Simulation summary

Task: estimate the r²SCAN+rVV10 result for the reaction Si-O + CH3OH → Si-OCH3 + H-O of one molecule with one Si-O bond in a-SiOCN containing 11 at.% H (Si$_{40}$O$_{40}$N$_{18}$C$_{10}$H$_{14}$ cell) (arithmetic mean across 3 typical bonds) (remark: this method missed its lab check on reaction energies; the glass is a bond-switching model; at some sites the attacked bond doesn't fully break).
Answer: Δ$_r$E relative to the infinitely separated molecule and glass, negative if exoergic 1.42 eV

Task: estimate the optB88-vdW//rev-vdW-DF2 result for the reaction CHOH* → CH* + OH* on Rh(100) (remark: the same calculation in rev-vdW-DF2 missed its lab check).
Answer: E$_a$ from the adsorbed reactant 0.41 eV

Q: What does PBEsol give for Mg_3 on clean InP(110) (putative global minimum, unreacted with the surface) (remark: the same calculation in r2SCAN+rVV10 missed its lab check; may include a change of the surface itself; the flat form isn't level)?
A: The excess energy per atom relative to the bulk metal is 0.03 eV and the binding energy per atom relative to free atoms (positive = bound) is 1.69 eV.

Q: What does r²SCAN molecular dynamics give for the recoil ejection of F from the surface of initially bare amorphous HfO2, then modified (added HF: 0.8 per nm²) (kick along the outward normal to the F atom, which has 1 F-Hf bond to the surface and lies 0.21 Å below the highest atom, 1.19 nm² cell at 0 K) (remark: not checked against measurements; a learned potential made the glass)?
A: The outward kinetic energy of escaped fluorine (estimated, 8.377 eV recoil) is 0.54 eV and the outward kinetic energy of escaped fluorine (estimated, 10.4 eV recoil) is 2.56 eV.

Task: estimate the r²SCAN + T-matrix and Boltzmann transport result for manganese incorporated on the gallium sublattice in β-Ga$_2$O$_3$ (neutral defect with 4 unpaired electrons on the octahedrally coordinated Ga site, at 1×10²⁰ cm⁻³, orientation-averaged) (remark: this method missed its lab check; leaves out scattering by the defect's spin or reorientation).
Answer: lattice thermal conductivity at 300 K with defect scattering from the mass difference only 18.6 W/mK and lattice thermal conductivity κ$_L$ at 300 K including only the force-constant perturbation of the defect 17.3 W/mK

Task: estimate the r²SCAN with semicore states result for a Zn atom (bonded to 4 O at 1.93 to 2.07 Å) in amorphous Ga-Zn oxide (Ga:Zn = 5:1) (defect-free, quenched sample 4) (remark: such values missed their lab check; a learned potential made the glass).
Answer: C_Q(⁶⁷Zn) 21.2 MHz

Task: estimate the r²SCAN on r²SCAN+rVV10 geometries result for intact adsorbed HNMe2 on clean monoclinic ZrO$_2$(-111) surface (0.75 nm⁻² coverage).
Answer: change in vacuum level on adsorption (after minus before) -0.61 eV

Q: What does HSE06 (relaxed in HSE06) give for interstitial H in amorphous In-Hf oxide (In:Hf = 5:1) (155-atom sample no. 1, Fermi level at the conduction band minimum, against ½H2) (remark: a learned potential made the glass; not checked against measurements)?
A: The formation energy of the energetically most favourable site, charge +1 is -1.10 eV, the formation energy E$_f$ at the most favorable site for charge -1, with the -1 state restricted to the hydride is 0.96 eV and the energy of formation at the most favourable site as a hydroxyl group with two neighbouring trapped electrons (charge -1) is 0.07 eV.